First-principles data

DFT-r2SCAN run on GaBa₄Sb [Pnma] finished: volume = 42.4 Å³/atom
DFT-r2SCAN run on Pt₃Ge [C2/m] finished: volume = 15.4 Å³/atom
DFT-r2SCAN run on AuPd₂Ba [R3̄m] finished: volume = 24.7 Å³/atom
DFT-r2SCAN run on InZn₂Ca₃ [P4/mmm] finished: volume = 25.7 Å³/atom